Calculated properties

| Formula | Space group | Method | Shear modulus [GPa] | Young's modulus [GPa] |
|---|---|---|---|---|
| orthorhombic Y$_{4}$Ni$_{3}$Ge | Pmm2, No. 25 | r²SCAN | 25 | 67 |
| DyV2Fe10 | Immm | r²SCAN | 74 | 188 |